Simulation summary

Ga dangling bond (backed by three N) with added Cl near the interface of Al2SiO5 on GaN(0001), d = 0.8 Å into GaN, interface 1: Ga-polar GaN(0001)/Al₂SiO₅ by DFT-r2SCAN (remark: one site in one model; the site was built around H, so may be tight; a lower structure may be missing; includes a wider rearrangement of the stack; not checked against measurements) → energy gain on capture of a free Cl atom (positive if bound) without change of the charge state +1 -0.07 eV
clean Si(001)-(2×1), reaction SiHCl3(g) → SiCl3* + H* (dissociative adsorption) at neighbouring atoms of two dimers in one row (bare Si and bare Si), periodic surface cell, 2.36 nm² by r2SCAN+rVV10 (remark: not checked against measurements; the path was followed in a higher electronic state) → ΔE_rxn from the separated reactants to the product -2.39 eV